AlTe (C2/m) (at 600 K) was studied in r2SCAN+rVV10, where its median phonon group velocity (heat-carrying modes, κ_max direction) equals 1.4 km/s and its median phonon lifetime (heat-carrying modes, κ_max direction) equals 13 ps.